Simulation summary

crystal  symmetry  case  theory  remark  D(E) averaged from about 0.2 eV below to about 0.2 eV above E_F [states/eV per atom]
TiNbO4  -  thin (100)-oriented layer, t_film ≈ 10 Å, surface ∥ parent {110}_tet  DFT-PBEsol  doubtful: a missing or small moment may come from starting with too little spin, or none  0.440
hexagonal MoP  -  (11-20)-oriented surface, 4.9 Å thick layer  DFT-PBE  -  0.398
Pd3B  Pnma  (0 0 1)-oriented surface, 4.8 Å thick layer  r²SCAN+rVV10  -  0.342
ZrTe2  P-3m1  sheet, 3 layers  DFT (LDA)  -  0.331